Computed values

Calculations on cubic PdIn in No. 221 with PBE0 yield an a-axis length of 3.269 Å. In the lab, it shows a = 3.25 Å (B2).